Computed values

compound, space group, theory, calculated lowest direct bandgap [eV]
VMgSi₂O₆, C2/c, HSE06, 3.39